Simulation summary

Q: What does r2SCAN give for K2ThO3 in #15?
A: The formation energy is -2.81 eV per atom.

Q: What does rev-vdW-DF2 give for CsSnF3 in #160?
A: The formation energy is -2.60 eV per atom.

Q: What does r2SCAN give for Ba5Sn3 in #140?
A: The formation energy is -0.77 eV per atom.

Q: What does r2SCAN+rVV10 give for LuRh2 Laves phase?
A: The formation energy is -0.79 eV per atom.

Q: What does PBEsol give for PbAs in #225?
A: The formation energy is 0.07 eV per atom.

Task: estimate the r2SCAN result for BaYIr4 in F-43m.
Answer: formation energy -0.42 eV per atom

Task: estimate the r2SCAN result for Li3O(NO2) in #38.
Answer: formation energy -1.27 eV per atom

Task: estimate the r2SCAN result for Th3V2N6 in #139.
Answer: formation energy -1.65 eV per atom

Q: What does PBEsol give for Pt4Al5Si3 in #215?
A: The formation energy is -0.79 eV per atom.

Q: What does r2SCAN give for MgZnSi in #216?
A: The formation energy is 0.00 eV per atom.

Task: estimate the HSE06 result for BiAl(BO3)2 in #148.
Answer: formation energy -2.35 eV per atom

Q: What does r2SCAN give for LiCa2Ga in #225?
A: The formation energy is -0.31 eV per atom.

Task: estimate the r2SCAN+rVV10 result for Li3PbI5 in #8.
Answer: formation energy -1.12 eV per atom

Q: What does r2SCAN give for CaAgAs in Pnma?
A: The formation energy is -0.89 eV per atom.

Task: estimate the r2SCAN result for ReTcZn in I4mm.
Answer: formation energy 0.00 eV per atom

Task: estimate the r2SCAN result for CaGeO2(OH)2 in #43.
Answer: formation energy -1.98 eV per atom